Computed values

With PET-OMat-S (machine-learned potential), we obtain for a Cd substitutional on Cu in CuInGe2O6 in R3, #146 (1 in 4) a ΔE_sub of -0.88 eV.
Calculations on a (100) slab of CsNaSb in I4/mmm, #139 (10.9 Å film) with r2SCAN+rVV10 yield a calculated bandgap of 0.00 eV.
With BEEF-vdW, we obtain for a (110) slab of Ti2Nb3N5 in I4/mmm, #139 (6.5 Å film) a mean density of states in a window of roughly ±0.2 eV centred on E_F of 0.620 states/eV per atom.
Calculations on CrIrAl2 in Fm-3m, #225 with GGA-PBEsol yield a c12 of 150.0 GPa, a c44 of 124.3 GPa, a largest local spin magnetic moment μ_spin of 2.624 μ_B, a Poisson's ratio (Hill) of 0.292, a longitudinal wave velocity of the polycrystalline aggregate of 5.789 km s⁻¹ and a shear sound speed (polycrystalline) of 3.138 km s⁻¹.